Calculated properties

Crystal & Space group & Case & Method & D(E) averaged from about 0.2 eV below to about 0.2 eV above E_F [states/eV per atom] & Modulus of rigidity (Hill average) [GPa] & E_VRH [GPa] & Elastic modulus C11 [GPa] & Elastic modulus C12 [GPa] & Elastic modulus C13 [GPa] \\
\hline
tetragonal Ge2SiC & P-4m2, No. 115 & -3% uniaxial strain along [001] & PBEsol & 0.060 & 74.72 & 185.1 & 203.8 & 59.42 & 83.87 \\